[DD-r²SCAN] 4H-SiC [P63mc], Ga on Si's site next to S on C's site, in its lowest form at each charge (remark: not checked against measurements): minimum principal component of the elastic dipole tensor for q = 0 (positive = expansive) = 17.8 eV, intermediate eigenvalue of the elastic dipole tensor in charge state 0 (positive for lattice expansion) = 21.1 eV, P_1 in the 0 charge state (elastic dipole principal values ordered P_1 ≥ P_2 ≥ P_3, positive for dilatation of the crystal) = 22.6 eV